- ZnTe (F-43m), (110) surface, 4.4 Å film: PET-MAD-S 1.6 (machine-learned potential) surface energy per unit area 0.3 J/m^2; vs measured: surface energy 0.56 J/m² ((110) face, fracture energy, fracture experiments)
- Fe2Co2Ni (C2/m), (001) surface, 16.4 Å film: vdW-DF-C09 (remark: doubtful: it includes the strain energy of another functional's geometry) surface energy per unit area 3.4 J/m^2
- ordered Rb₀.₅Li₀.₅F (C2/c), (001) face, 11.6 Å slab: PET-OMat-S (machine-learned potential) surface energy per unit area 0.4 J/m^2
- C54-TiSi₂, (001) face, 4.3 Å slab: DFT-PBE surface energy per unit area 1.8 J/m^2
- BeAlB (F-43m), (110) surface, 7.0 Å film: PBE+D3(BJ) (remark: doubtful: it includes the strain energy of another functional's geometry) surface energy per unit area 2.3 J/m^2
- Fe₃Ni (Cmmm), (010) face, 3.9 Å slab: DFT-PBEsol surface energy per unit area 2.6 J/m^2
- Ni₂Al₅ (R-3m), (11-20) face, 4.3 Å slab: PET-OMat-S (machine-learned potential) surface energy per unit area 1.3 J/m^2
- β-WP₂, (010) face, 22.4 Å slab: DFT-PBE surface energy per unit area 1.4 J/m^2
- ordered NaCl₀.₅Br₀.₅ (R-3m), (11-20) face, 10.4 Å slab: DFT-PBEsol (remark: doubtful: it includes the strain energy of another functional's geometry) surface energy per unit area 0.3 J/m^2
- AgAl (R-3m), (10-10) surface, 5.1 Å film: PET-MAD-S 1.6 (machine-learned potential) surface energy per unit area 0.9 J/m^2
- YGaAl2N4 (C2/m), (010) surface, 7.7 Å film: DFT-PBEsol surface energy per unit area 2.3 J/m^2
- InSc2BN4 (Cm), (010) surface, 8.6 Å film: DFT-PBEsol (remark: doubtful: the cells may differ in a second way, such as a distortion that only some of them made, so their differences needn't come from the stated change) surface energy per unit area 0.8 J/m^2
- γ-TeO₂, (010) face, 5.1 Å slab: DFT-PBEsol (remark: doubtful: it includes the strain energy of another functional's geometry) surface energy per unit area 0.4 J/m^2
- WGeSi (Cmcm), (001) face, 7.0 Å slab: DFT-r2SCAN (remark: doubtful: it includes the strain energy of another functional's geometry) surface energy per unit area 2.0 J/m^2
- InSb (Imm2), (100) face, 14.0 Å slab: DFT-PBEsol surface energy per unit area 0.4 J/m^2
- thortveitite-type In₂Si₂O₇, (110) face, 10.4 Å slab: DFT (LDA) (remark: doubtful: it includes the strain energy of another functional's geometry) surface energy per unit area 1.3 J/m^2
- ordered Mg₀.₂₅Zn₀.₇₅O (Amm2), (010) face, 7.9 Å slab: rigid-ion Morse (force field) surface energy per unit area 2.9 J/m^2
- L12 La₃In (Pm-3m), (111) face, 8.8 Å slab: PET-OMat-S (machine-learned potential) surface energy per unit area 0.6 J/m^2
- white tin (Sn), (110) face, 8.2 Å slab: MACE-MPA-0 (machine-learned potential) surface energy per unit area 0.5 J/m^2; vs measured: Sn (I41/amd): mean surface energy 0.68 J/m² (polycrystal)
- RuNiSi₄ (P4/mmm), (101) face, 6.4 Å slab: PW91 (remark: doubtful: it includes the strain energy of another functional's geometry) surface energy per unit area 1.1 J/m^2
- ordered Ba₀.₅Ca₀.₅Si₂ (C222₁), (110) face, 6.5 Å slab: WC (remark: doubtful: it includes the strain energy of another functional's geometry) surface energy per unit area 0.8 J/m^2
- PtAl₂ (I4/mcm), (100) face, 15.2 Å slab: PET-MAD-S 1.6 (machine-learned potential) surface energy per unit area 1.6 J/m^2
- half-Heusler ScNiSb (F-43m), (110) face, 14.9 Å slab: DFT (LDA) (remark: doubtful: it includes the strain energy of another functional's geometry) surface energy per unit area 1.8 J/m^2
- IrCoSi₂ (P2₁), (001) face, 9.2 Å slab: revPBE (remark: doubtful: it includes the strain energy of another functional's geometry) surface energy per unit area 1.5 J/m^2
- hexagonal CdS, (11-20) face, 8.3 Å slab: DFT-PBE (remark: doubtful: it includes the strain energy of another functional's geometry) surface energy per unit area 0.3 J/m^2
- alpha-quartz SiO₂, (0001) face, 11.0 Å slab: PET-MAD-S 1.6 (machine-learned potential) surface energy per unit area 2.5 J/m^2; vs measured: SiO2 (quartz, P3121): mean surface energy 0.78 J/m² (powder)
- Pb6SeS5 (C2/m), (010) surface, 6.4 Å film: PET-OMat-S (machine-learned potential) surface energy per unit area 0.6 J/m^2
- Ir₄Pd (C2/m), (100) face, 4.0 Å slab: PET-OMat-S (machine-learned potential) surface energy per unit area 2.5 J/m^2
- Nb₃CN₂ (Amm2), (010) face, 13.7 Å slab: DFT-PBEsol surface energy per unit area 3.4 J/m^2
- In6SbAs2P3 (P31m), (10-10) surface, 6.5 Å film: DFT-r2SCAN surface energy per unit area 0.6 J/m^2
- Sr₂AuC (Cmcm), (001) face, 10.0 Å slab: DFT-PBE surface energy per unit area 0.6 J/m^2
- rock-salt HfN (Fm-3m), (001) face, 11.3 Å slab: LDA (VWN) (remark: doubtful: it includes the strain energy of another functional's geometry) surface energy per unit area 1.9 J/m^2